Computed values

Formula	Space group	Case	Method	Remark	Result	expt.
boron nitride (BN)	No. 187	2D form, 1L	HSE06	-	valence band maximum below the vacuum level 6.64 eV	-
magnesium germanium nitride (MgGeN₂)	No. 156	-	PET-MAD-S 1.6 (machine-learned potential)	-	elastic stiffness constant C44 66.20 GPa; polycrystalline Poisson's ratio ν (Hill average) 0.246; polycrystalline longitudinal elastic wave velocity vl 7.566 km/s; S-wave velocity of the polycrystalline material 4.393 km/s; elastic-constant Debye temperature TD 634.6 K	-
HfTiO4	P2/c	-	HSEsol	-	calculated lowest direct band-gap energy E_dir 4.427 eV	-
Ta₃Nb₂C₅	No. 166	neutral niobium vacancy, 40-site supercell, all Δμ = 0 relative to the elemental phases	SevenNet-l3i5 (machine-learned potential)	-	E_form 3.90 eV	-
SiCO₄	No. 20	-	PBE	without LO-TO splitting	highest optical phonon frequency at Γ 1176 cm⁻¹	-
1T-PtSSe	-	2D form, 4-layer slab	PBE+D3(BJ)	-	⟨dNN⟩ 2.448 Å; separation of the outermost nuclei along the surface normal 16.86 Å; average interlayer spacing 4.775 Å	-
BaCuNiAs₂	No. 119	-	PET-OMat-S (machine-learned potential)	-	volume per atom 20.7 Å³ per atom	-
Sb2Se3	Pnma	sheet, 2 layers	r²SCAN+D4	-	electron affinity 4.18 eV	Sb2Se3 (Pnma): electron affinity = 4.15 eV